DFT results

* SnCdCl6 in R-3: GGA-PBEsol average volume per atom 24.3 Å3/atom
* NbCaO3 in R3c, (11-20) facet, 11.1 Å slab: r2SCAN+D3(BJ)-ATM density of electronic states g(E) within roughly 0.2 eV on either side of the Fermi level 0.322 states/eV per atom
* PdPt3Sr2Si4 in P-4m2, neutral Pd-on-Si antisite defect (site 1 of 3), 30 atoms/cell: SOGGA density of electronic states g(E) within roughly 0.4 eV on either side of the Fermi level 0.517 states/eV per atom
* Ni3Sn-type InTi3, Ta incorporated on the In sublattice, site fraction 1/6: HSE density of electronic states g(E) within roughly 0.4 eV on either side of the Fermi level 0.672 states/eV per atom
* AlCo2Si2 in P-3m1, Zr incorporated on the Al sublattice, site fraction 1/9: SCAN+rVV10 density of electronic states g(E) within roughly 0.4 eV on either side of the Fermi level 0.301 states/eV per atom
* Nb3B4 in C2/m, C incorporated on the B sublattice (3-fold site), site fraction 1/20: r2SCAN+SOC density of electronic states g(E) within roughly 0.4 eV on either side of the Fermi level 0.302 states/eV per atom
* Cd4PbTe5 in Imm2, (1 0 0) facet, 6.9 Å slab: GGA-PBEsol E_surf 0.24 J/m²
* alpha-MgCl2 in R-3m: GW (G0W0@r2SCAN) calculated direct band gap 8.549 eV; vs experimental value: band gap = 9.2 eV